We ran r²SCAN+rVV10 on the etch step (*Si)2(*SiH)Si(CH3) + HCl(g) → (*Si)2SiCl(CH3) + *SiH2 (HCl breaking the Si-Si dimer bond) on Si(100)-(2×1):H with one H per dimer atom (1.18 nm² cell) (remark: not checked against measurements) and found that its adsorption energy before reaction (negative if bound) is -0.16 eV and its reaction energy (from the separated reactants to the product) is -0.69 eV.
We ran rev-vdW-DF2//r²SCAN+rVV10 on the etch step (*O)3SiH + HF(g) → (*O)3SiF + H2(g) (HF replacing H) on α-cristobalite SiO$_2$ cut along the (101) plane and hydroxylated to 4.9 Q³ Si–OH groups per nm² (1.63 nm² cell) (remark: not checked against measurements) and found that its adsorption energy before reaction (negative if bound) is -0.64 eV, its reaction energy (from the separated reactants to the separated products) is -1.31 eV, its reaction energy (from the separated reactants to the adsorbed products, before desorption) is -1.38 eV and its desorption energy of the gaseous product is 0.07 eV.
When the reaction SiCl4(g) → SiCl3* + Cl* (dissociative adsorption; SiCl3 goes to the Ge atom and Cl to the Si atom) at neighbouring atoms of two dimers in one row (bare Si and bare Ge) on otherwise H-covered Si(001)-2×1 (2.36 nm² cell) is calculated with rev-vdW-DF2//r²SCAN+rVV10 (remark: not checked against measurements), the adsorption energy before reaction (negative if bound) is -0.34 eV and the reaction energy (from the separated reactants to the product) is -2.44 eV.